When Ga7N2P5 (R3m) ((0001) biaxial strain, ε = +0.5%) is calculated with DFT (PBEsol), the out-of-plane strain normal to (0001) is -0.232 %.